Simulation summary

* β-carborundum, C–C complex (C<sub>Si</sub>–C<sub>Si</sub>), 3C polytype, charge +1, spin 1/2, about Cs symmetry, nucleus: C with 3 C at 1.52 to 1.53 Å, part of the defect, 2.69 Å from the atom with the most spin: PBEsol on HSE06 geometries A<sub>iso</sub>(¹³C) 9.63 MHz, dipolar ¹³C hyperfine coupling constant T (A∥ = a<sub>iso</sub> + 2T) -0.68 MHz, spin-up minus spin-down electron count in the atom's Voronoi cell 0.006 electrons
* diamond (carbon), Sn-vacancy complex (Vac<sub>C</sub>–Sn<sub>C</sub>), charge +1, spin 1/2, about C2h symmetry, nucleus: C with 3 C at 1.51 to 1.52 Å and 1 Sn at 2.10 Å, 2.85 Å from the atom with the most spin, mean of 4 alike: PBEsol on HSE06 geometries (remark: not a gapped ground state in this method) A<sub>iso</sub>(¹³C) 18.8 MHz, dipolar ¹³C hyperfine coupling constant T (A∥ = a<sub>iso</sub> + 2T) 8.98 MHz, spin-up minus spin-down electron count in the atom's Voronoi cell 0.075 electrons